| formula | system | method | remark | min. Ti-N bond distance [angstrom] | longest Ti–N bond length [angstrom] | interatomic distance of the Ti-N bond (substrate to adsorbate) [angstrom] |
|---|---|---|---|---|---|---|
| clean TiN(100) surface | surface Ti atom (bonded to 5 N, and to N of the adsorbate; level with the adsorbate-free surface's top heavy atom; one of 2 alike) beside the adsorbed product of the step HfCp(NMe2)3 → Hf(C5H5)(NMe2)2* + NMe2*, adsorbate coverage of 0.86 per nm² | r2SCAN+rVV10 | the program warned about the relaxation's electronic state; the product may have lower forms | 2.07 | 2.20 | 2.28 |